Computed values

monoclinic hafnia in P2$_1$/c, nickel substitutional on hafnium, charge 0, spin 1, about C1 symmetry, nucleus: Hf with 7 O at 2.04 to 2.25 Å, 3.82 Å from the atom with the most spin
functional: DD-PBE0 on HSE06 geometries
remark: hardly checked against measurements for such a metal; the ground state is unsure; the isotropic part lacks core polarization
Hf-177 isotropic HFCC: -7.83 MHz
b(¹⁷⁷Hf) in A∥ = a + 2b: -0.31 MHz